α-quartz SiO2 [P3_221, #154], Sc substitutional on Si (ScSi), charge +1, spin 1, about C1 symmetry, nucleus: Sc with 5 O at 1.85 to 2.32 Å, part of the defect, 3.27 Å from the atom with the most spin / DFT-HSE06 (remark: transition-metal guests' couplings missed their lab check; a lower, rearranged state exists) / smallest-magnitude principal value of the ⁴⁵Sc hyperfine tensor: -7.77 MHz / middle-magnitude principal ⁴⁵Sc HFCC: -8.29 MHz / largest-magnitude principal value of the ⁴⁵Sc hyperfine tensor: -8.83 MHz / ⁴⁵Sc contact hyperfine coupling due to core spin polarization: 0.88 MHz